DFT results

Q: What does r2SCAN give for Ir3Ta on amorphous ZrO2 (remark: a learned potential made the glass)?
A: The work function of the metal surface exposed by separating the interface is 4.60 eV and the W_sep (unrelaxed) is 2.77 J/m2.

Q: What does r²SCAN+rVV10 with HSE06 band edges give for P63cm GdInO3(10-10) on F-43m TbNiSb(100) (remark: 4f levels left out)?
A: The barrier height for holes going from the film to the substrate is -3.14 eV and the barrier height for electrons going from the substrate to the film is -0.0461 eV.

Task: estimate the HSE06 + spin-orbit coupling result for a Si/Si₁₋ₓGeₓ (x = 0.03125) heterostructure on Si(110).
Answer: barrier height for electrons going from the first layer to the second layer 0.00698 eV, barrier height for holes going from the first layer to the second layer -0.0349 eV, theoretical band gap of the first layer 1.12 eV and theoretical band gap of the second layer 1.09 eV

Task: estimate the r²SCAN+rVV10 result for V₂B₃(010)/TiC(100).
Answer: W_sep 5.95 J/m2, minimum atom–atom distance between film and substrate 1.95 Å and work function difference (film minus the substrate) -0.510 eV